Calculated properties

We ran RPBE on rescaled r²SCAN geometries on a freestanding 1.7-nm-thick (100)-oriented thin film of cubic AuAl$_{2}$ [Fm$\bar{3}$m, no. 225] (11-layer slab, Al-terminated on both sides) (remark: not checked against measurements) and found that its excess energy over the bulk crystal (0 K, surplus atoms referred to Al metal) is 0.191 eV/atom and its excess energy per nominal surface area (0 K, surplus atoms referred to Al metal) is 1.40 J/m².

When Al on Y's site next to interstitial O in cubic Y2O3 [Ia-3] (charge 0, C1 symmetry, local vibrational mode: the 2nd highest of 2, mainly a stretch of O-Al) is calculated with r2SCAN meta-GGA (remark: its lab check passed, but had no case like this; may lie within the host's longitudinal optical band), the harmonic wavenumber is 648 cm-1 and the harmonic wavenumber (¹⁸O in place of ¹⁶O at an O 1.84 Å from the defect's Al) is 634 cm-1.

When the band of the rock of CH3 bonded to Si (mixed with the antisymmetric Si-C stretch of CH3 bonded to Si; the 2nd highest in wavenumber of 3 such; 2 modes per cell) at the reacting site after the step SiMe3(NMe2) → SiMe3* + NMe2* on clean InAs(110) (in-plane cell area of 1.6 nm²) is calculated with GGA-PBEsol (remark: not checked against measurements; the product may have lower forms), the infrared intensity (per cell, field normal to the surface) is 1.0 km/mol.

When Ge(111)-H surface with 4.8 nm⁻² of additional adsorbed H on top of one H per top Ge atom (surface area of 1.25 nm² per cell) is calculated with r²SCAN+rVV10 (remark: a rebuilt layer, which a real surface needn't reach; from a provisional projection), the mean H-Ge ICOHP (added H bonded to 1 Ge) is -6.06 eV and the mean H-Ge bond order ICOBI (added H bonded to 1 Ge) is 0.94.

We ran PBEsol ΔSCF on r²SCAN+rVV10 geometries on a C atom (in C6H18N3Sn; bonded to 3 H and N; one of 6 alike) of the adsorbed product of the step O-H* + Sn(NMe2)4 → O-Sn(NMe2)3* + HNMe2 on hydroxylated (111)-oriented slab of bixbyite In$_{2}$O$_{3}$ with 3.4 bridged OH groups per nm² (at a coverage of 0.56/nm²) (remark: its lab check passed, but had no case like this; the product may have lower forms) and found that its core-level C 1s binding energy (from the vacuum level of the adsorbate-free surface, calibrated to one measured line) is 289.99 eV.

When N$_{2}$O adsorbed on Ru(0001) with an Cl precoverage of 5.9 nm⁻² (in-plane cell area 1.02 nm²) is calculated with r²SCAN+rVV10//rev-vdW-DF2 (remark: the same calculation in rev-vdW-DF2 missed its lab check on clean surfaces; an adsorbed state may be short-lived), the change in adsorption energy from the clean surface (positive if weaker) is 0.67 eV.

We ran HSE06 ΔSCF on r²SCAN+rVV10 geometries on an N atom (in C5H16NSi, which has no bond to the surface; bonded to H, 2 C and Si; donating an H bond to O) of reacted SiMe3(NMe2) (turned into C5H16NSi (with H from the slab, with no bond to the surface)) on α-quartz SiO$_{2}$(10$\bar{1}$0) with 7.6 vicinal silanols per nm² (at a coverage of 0.76/nm²) (remark: its lab check passed, but had no case like this; other products may be lower) and found that its core-level N 1s binding energy (from the vacuum level of the adsorbate-free surface, calibrated to one measured line) is 406.36 eV.

When the band of the Ru-C stretch of CH bonded to two C and Ru (mixed with the skeletal bend at CH bonded to two C and Ru; one mode per cell) at the reacting site after the step RuCp2 → Ru(C5H5)* + C5H5* on Ir(111), with a quarter layer of O in fcc hollows (2×2) (in-plane cell area of 1.0 nm²) is calculated with rev-vdW-DF2 (remark: the product may have lower forms), the mean length of the stretching bonds is 2.213 Å.